reaction Se(CF3)Cl(g) → Se(CF3)(g) + Cl(g)
functional: CCSD(T)//ωB97X-D3(BJ)
remark: not checked against measurements
0 K bond dissociation energy: 2.55 eV